According to rSCAN, the (110) surface of zinc-blende SiGe (F-43m) (7.8 Å film, hydrogen-capped) has an E_vac − E_CBM of 3.30 eV.
According to GGA-PBE, the (001) surface of Ni (Fm-3m) (10.6 Å film) (remark: doubtful) has an electronic DOS g(EF) of 1.682 states/eV per atom.